{"compound": "adsorbate-free Co(0001)", "system": "surface Co atom (bonded to 9 Co, and to Co of the adsorbate; level with the adsorbate-free surface's top heavy atom; one of 3 alike) beside the adsorbed product of the step Co(C5H5)(CO)* → Co(C5H5)* + CO* (earlier: CoCp(CO)2 dissociates at its bond to CO), areal coverage of 1.19 per square nanometer", "method": "r2SCAN+rVV10", "remark": "the product may have lower forms", "shortest Co–Co bond [Å]": 2.39, "longest Co-Co bond distance [Å]": 2.58, "Co–Co_ads bond length [Å]": 2.28}